r²SCAN on r²SCAN+rVV10 geometries predicts that an N atom (bonded to N, and to Ni of the surface) of intact adsorbed N2 on bare NiSi(010), in the setting Pnma, whose b is the shortest axis (coverage 0.89 per nm²) (remark: the thin slab distorts; the surface is metastable, as it has a lower form) has a Bader effective charge of nitrogen in the ground state of -0.34 e, a Bader charge on N in the core-hole state, including the charge of the hole of -0.81 e and a number of electrons gained by the adsorbate on core-hole formation from Bader analysis, which overestimates the charge transfer of 0.94. HSE06+D3(BJ)//r²SCAN+rVV10 predicts that Cu2 adsorbed on the α-cristobalite SiO2(101) surface with 4.9 Si-H groups per nm² (lowest-energy isomer identified, without surface reaction) (remark: the same calculation in r2SCAN+rVV10 missed its lab check) has an Eb/n relative to isolated adatoms (positive = attractive) of 1.14 eV, an energy cost of splitting off one atom as an isolated adatom of 2.27 eV and a mean adsorption energy per atom relative to free atoms (positive = exothermic) of 1.29 eV. r²SCAN+rVV10//rev-vdW-DF2 gives MoF6* → MoF5* + F* on Mo(110) precovered with 10.7 Si/nm² (slab cell with a surface area of 1.12 nm²) (remark: the same calculation in rev-vdW-DF2 missed its lab check on clean surfaces' barriers; the surface itself rearranges; only an estimate, as no saddle converged; the clean surface's value is doubtful; further bonds break past the saddle) an ETS(covered) − ETS(clean), both relative to the gas phase of 0.16 eV. LAK + a wind-force scattering model predicts that the jump of one host Hf atom into a neighboring Hf vacancy in HfAl (Cmcm) (4.12 Å jump with fractional vector 0, -0.33, 0.5) (remark: the same calculation in r2SCAN missed its lab check; its sign is often wrong in transition metals) has a K (= Z*w·ρ, j ∥ jump direction, negative along the electron flow) of -226 μΩ-cm. r²SCAN+rVV10 gives the etch step Cl2(g) → 2 Cl (each on 1 Si) (Cl2 breaking its Cl-Cl bond) on bare Si(111), with adatoms and rest atoms (2×2) (1.54 nm² slab cell) a ZPVE correction to ΔE_rxn (product relative to separated reactants) of 0.07 eV. r²SCAN+rVV10 gives substitutional silicon at the Zr site in the 180° polarization domain wall lying on (100) in Pca2_1 ZrO2 (no sign change of the tetragonal X2⁻ mode, polar layers in register, net charge 0, defect at fractional position (0, 0, 0) of the nonpolar parent, wall area 51 Å² per defect) (remark: not checked against measurements; the defect partly reverses its neighbours; the two domains differ here, though by symmetry they shouldn't) a defect energy offset between the two domains, magnitude of 0.460 eV. HSE06 on r²SCAN geometries predicts that an In atom (neighbours O at 2.13, 2.14, 2.17 and 2.33 Å; H at 1.74 Å; nearest metal Zn at 2.87 Å; 1.74 Å from the defect) at interstitial H (charge -1; as H on metal; nearest metals In at 1.7 Å, In at 3.0 Å, Ga at 3.2 Å, In at 3.3 Å and Zn at 3.6 Å) in amorphous InGaZnO4 of low density (4.75 g/cm³) (remark: such values missed their lab check, which had only other elements; a learned potential made the glass; usually not the lowest form at this charge) has a nuclear quadrupole interaction constant C_Q(¹¹⁵In) of -369 MHz and an EFG tensor asymmetry of 0.44. transition-state theory on optB88-vdW//r²SCAN+rVV10 predicts that the reaction MoCl5 → MoCl5* (between the inhibitors) at a full inhibitor layer of trimethoxy(propyl)silane (bound by Si(nPr)(OMe)3 → SiC6H15O3* + ½ H2; 1.8 per nm²) on clean Pt(111) (10 Pa gas pressure, 1.67 nm² cell) (remark: not checked against measurements; from a constrained structure, not a true saddle; the adsorbed precursor is ionized, so this holds only at about one per cell; the inhibitors move aside, over an unknown barrier; the top may be a constrained point on the way into the layer; with estimated vibrations) has a log10(k/s⁻¹) from the adsorbed state at 400 °C of 8.4.